According to DFT-r2SCAN, NiGe35Si4 [I-4] has an energy of formation of 0.0 eV per atom.
According to r²SCAN+rVV10, Bi2IrO7 [Cmmm, No. 65] has an energy of formation of -0.8 eV per atom.
At the r²SCAN+rVV10 level, BaLuAgTe3 [P2_1/m, No. 11] shows an energy of formation of -1.4 eV per atom.
According to r²SCAN+rVV10, NiAlAsSe [P-3m1] has an energy of formation of -0.5 eV per atom.
According to r²SCAN+rVV10, breithauptite (NiSb) [P63/mmc] has an energy of formation of -0.3 eV per atom. As measured, it has a formation enthalpy of -65.3 kJ/mol.
At the DFT-r2SCAN level, Eu3Hf3Sb4 [P-31m] shows an energy of formation of -0.8 eV per atom.
At the r²SCAN+U+rVV10 level, Ni2ZrRuCl12 [Pc, No. 7] shows an energy of formation of -1.2 eV per atom.
According to DFT-r2SCAN, Mo9Si [P2/m, No. 10] (treated as non-magnetic) has an energy of formation of -0.1 eV per atom.
According to r²SCAN+U, Y2Mo2O7 [I4_1/a, No. 88] has an energy of formation of -3.0 eV per atom.
According to r²SCAN+U+rVV10, Co2Sb2O5 [P21/c] has an energy of formation of -1.3 eV per atom.
At the DFT-HSE06 level, BeMnAl2O6 [Pnma] shows an energy of formation of -2.6 eV per atom.
At the DFT-r2SCAN level, Pt9Si [P4/nmm] shows an energy of formation of -0.2 eV per atom.